Simulation summary

## Pt2PdNi4 (R3m)
GGA-PBEsol results
total magnetic moment per atom: 0.5 μB per atom